First-principles data

Compound & Case & Theory & Remark & Log10 of the reaction probability per collision from the gas (300 °C, if the layer doesn't block it) \\
\hline
MoO$_{2}$I$_{2}$* → MoO$_{2}$I* + I* on Mo(110) precovered with 10.7 CO/nm² & in-plane cell area 1.12 nm² & harmonic transition-state theory on r²SCAN+rVV10//rev-vdW-DF2 & the same calculation in rev-vdW-DF2 missed its lab check on clean surfaces' barriers; the barrier may be too high, as the path starts above the reactants' lowest state; the saddle has no imaginary mode on a rigid slab; the layer rearranges into a higher form than its reference, and a lower one may exist; may be too fast, as any rise to the separated fragments isn't counted & -0.1 \\
CH$_{3}$CH(CH$_{3}$)OH* → CH$_{3}$CH(CH$_{2}$)OH* + H* step on the (0001) facet of Ru precovered with 1.3 DMPD per nm² & 1.59 nm² cell, dmpd: 2,4-dimethylpentadienyl & harmonic transition-state theory on RPBE//rev-vdW-DF2 & any barrier to entering the layer is left out; may be too fast, as any rise to the separated fragments isn't counted & -14.6 \\
reaction HCOOH* → HCO* + OH* on Rh(111) precovered with 1.9 (MeCp) per nm² & in-plane cell area 1.57 nm² & harmonic transition-state theory on r²SCAN+rVV10//rev-vdW-DF2 & the same calculation in rev-vdW-DF2 missed its lab check on clean surfaces' barriers; any barrier to entering the layer is left out; the slab's lower magnetic state isn't used & -0.3 \\
elementary step *CH$_{3}$OH → *CH$_{3}$O + *H on Ir(111) in the presence of 1.9 adsorbed MeCp per nm² & in-plane cell area 1.61 nm² & harmonic transition-state theory on rev-vdW-DF2 & this method missed its lab check on clean surfaces' barriers; any barrier to entering the layer is left out & -3.5 \\